Ni5Mg3Bi14As2O48 in Cmmm was studied in r²SCAN+U, where its density equals 7.93 g/cm³, its energy above competing phases equals 57 meV/atom and its states at Fermi level equals 0.01 per eV per atom.

Cu5LiNa4O6F2 in P21/m was studied in r2SCAN, where its density equals 4.27 g/cm³, its energy above competing phases equals 45 meV/atom, its cohesive energy equals 3.91 eV/atom and its states at Fermi level equals 0.14 per eV per atom.

MoNiPS2 in P3m1 was studied in r2SCAN, where its density equals 5.01 g/cm³, its energy above competing phases equals 208 meV/atom, its cohesive energy equals 4.49 eV/atom and its states at Fermi level equals 0.62 per eV per atom.

Within r2SCAN, LiTh2N3 in Immm is found to have a density of 9.79 g/cm³, an energy above competing phases of 70 meV/atom and a cohesive energy of 6.15 eV/atom.

Ba4CaH4(CN2)3 in P4/mbm was studied in r2SCAN, where its density equals 3.94 g/cm³ and its cohesive energy equals 4.77 eV/atom.

Within PBEsol, alpha-WB in I41/amd is found to have a density of 15.76 g/cm³, an energy above competing phases of -81 meV/atom and a states at Fermi level of 0.30 per eV per atom. Measurements on WB (I41/amd) find a density of 16 g/cm³ (δ, tetragonal).

Within r²SCAN+rVV10, Sb2F3 in R3 is found to have a density of 4.35 g/cm³, an energy above competing phases of 255 meV/atom and a cohesive energy of 3.37 eV/atom.

PdRhMg2 in Fm-3m was studied in r2SCAN, where its density equals 7.10 g/cm³, its energy above competing phases equals -5 meV/atom, its cohesive energy equals 3.87 eV/atom and its states at Fermi level equals 0.25 per eV per atom.

Mo4N3 in Imm2 was studied in r²SCAN+rVV10, where its density equals 9.36 g/cm³, its energy above competing phases equals -10 meV/atom, its cohesive energy equals 6.00 eV/atom and its states at Fermi level equals 0.41 per eV per atom.

Within r2SCAN, NbTa2O7F in Cmmm is found to have a density of 6.23 g/cm³, an energy above competing phases of 71 meV/atom and a cohesive energy of 6.91 eV/atom.

Within r2SCAN, NiCuO2 in C2/m is found to have a density of 6.72 g/cm³, an energy above competing phases of 21 meV/atom and a cohesive energy of 4.51 eV/atom.

La2RbTe3 in P-3m1 was studied in r2SCAN, where its density equals 5.34 g/cm³, its energy above competing phases equals 10 meV/atom, its cohesive energy equals 4.35 eV/atom and its states at Fermi level equals 0.36 per eV per atom.